Calculated properties

* Zn2Al5 in C2/m, neutral native Zn interstitial, supercell size: 35 atoms: GGA-PBE density of states within about 0.4 eV of the Fermi level 0.364 states/eV per atom
* Fe7Co4Ni3 in P4/mmm: GGA-PBE density of states within about 0.4 eV of the Fermi level 0.942 states/eV per atom, spin polarisation near the Fermi level -62.43 %, largest spin moment on one atom 2.783 μB
* La-123 (La-123), S substituting for O (site 4 of 4), 1 of 14 replaced: GGA-PBE (remark: doubtful) density of states within about 0.4 eV of the Fermi level 0.374 states/eV per atom
* ruthenium(III) bromide in P63/mcm: SCAN (remark: doubtful) density of states within about 0.4 eV of the Fermi level 0.563 states/eV per atom
* Si2CGe in Pmn21, Al substituting for Si (3-fold site), dopant: Al, 25%: r²SCAN+rVV10 (remark: doubtful) density of states within about 0.4 eV of the Fermi level 0.071 states/eV per atom
* Zr2InC MAX phase, neutral N in an interstitial position, supercell size: 32 atoms: r²SCAN density of states within about 0.4 eV of the Fermi level 0.317 states/eV per atom
* Ag5Pb2O6 in P-31m, neutral N in an interstitial position, supercell size: 26 atoms: PBE+D3(BJ) density of states within about 0.4 eV of the Fermi level 0.166 states/eV per atom
* SnGe6Si in P3m1, Sb substituting for Sn, 1 in 4: DFT-LDA (remark: doubtful) density of states within about 0.4 eV of the Fermi level 0.141 states/eV per atom
* ZrTi2N3 in I4/mmm: GGA-PBEsol density of states within about 0.4 eV of the Fermi level 0.403 states/eV per atom
* TaWO4 in Cmmm, neutral O vacancy (next to 1 Ta and 2 W), 24-atom cell: r²SCAN density of states within about 0.4 eV of the Fermi level 0.266 states/eV per atom
* rock-salt HfN in Fm-3m: GGA-PBE density of states within about 0.4 eV of the Fermi level 0.316 states/eV per atom
* CaCuO2 in P4/mmm: r²SCAN density of states within about 0.4 eV of the Fermi level 0.168 states/eV per atom